With HSE06, we obtain for N vacancy close to the GaN(0001)/Al2SiO5 interface (1.5 Å deep in GaN from interface 1, the Ga-polar (0001) face of GaN in contact with Al2SiO5, 4-fold Ga coordinated) (remark: one site in one model; a charge may be bound only by the small cell) a total spin magnetisation in charge state -2 of 1 μB, a d_min(Ga–Ga) across the vacancy, q = -2 of 2.54 Å and a highest Hirshfeld atomic spin density, on Ga, q = -2 of 0.16 μB.

Calculations on O interstitial near the SiO2–Si(110) interface (3.2 Å into the amorphous SiO2 from interface 1, bonded to 2 Si at charge 0, bonded to 1 H + 1 Si at charge -2) with HSE06 (remark: one site in one model; its rebonding leaves an atom further out short of a bond; the defect moves or rebonds away from this site) yield a total spin magnetisation in charge state -2 of 0.00 μB, a shortest bond distance from the O atom, to a neighbouring H, charge state -2 of 1.046 Å and an IAO partial charge on O (charge state -2) of -0.89 e.

Calculations on a V_Ge center in the near-interface region of SiO2-on-Si0.75Ge0.25(110) with Si0.75Ge0.25 strained in plane to Si (4.6 Å from interface 2 on the Si0.75Ge0.25 side, site with 4 Si neighbors) with HSE06 (remark: one site in one model) yield a total spin magnetisation in charge state 0 of 0.00 μB and a d_min(Si–Si) across the vacancy, q = 0 of 2.67 Å.

With HSE06, we obtain for Zn replacing Si near the amorphous SiO2/amorphous InGaZnO4 interface (structural model 2) (layer: amorphous SiO2, distance from interface 2: 0.9 Å, bonded atoms: 4 O) (remark: one site in one model) a total spin magnetisation in charge state -1 of 1 μB, a shortest bond distance from the Zn atom, to a neighbouring O, charge state -1 of 1.864 Å, an IAO partial charge on Zn (charge state -1) of 1.53 e and a highest Hirshfeld atomic spin density, on O, q = -1 of 0.87 μB.

Calculations on an O vacancy with 2 Al substituting for 2 adjacent Hf near the monoclinic HfO2(001)/amorphous SiO2 interface (within monoclinic HfO2, 0.2 Å away from interface no. 1) with HSE06 (remark: one site in one model) yield a total spin magnetisation in charge state 0 of 0.00 μB.

Calculations on silicon on the hafnium site near the interface of a-HfO2 on a-In3GaZn2O8 (layer: amorphous HfO2, distance from interface 1: 6.2 Å, bonded atoms: 6 O) with HSE06 (remark: one site in one model) yield a total spin magnetisation in charge state 0 of 0.00 μB, a shortest bond distance from the Si atom, to a neighbouring O, charge state 0 of 1.635 Å and an IAO partial charge on Si (charge state 0) of 1.70 e.

Calculations on a Si dangling bond (backed by two Si and one O) with added SH near the interface of HfO2/SiO2 on Si(001) (0.5 Å into the Si from interface 4, the lower (001) face of Si against SiO2) with HSE06 (remark: one site in one model; its depth differs with its charge) yield a total spin magnetisation in charge state 0 of 0.00 μB.